Computed values

[LDA] NiCu2Sn4 (space group C2/m), (010) surface, 10.3 Å film: workfunction = 4.63 eV
[PBEsol] Ir2CoZn, thin film exposing the (110) face, thickness ≈ 8 Å: workfunction = 5.16 eV
[LDA] MgRhZn(0 0 1) slab (space group I4/mmm, #139), film 20.4 angstroms in thickness: workfunction = 3.48 eV
[PBEsol] W4Mo2C3(0 1 0) slab (space group Cm, #8), film 9.0 angstroms in thickness: workfunction = 4.68 eV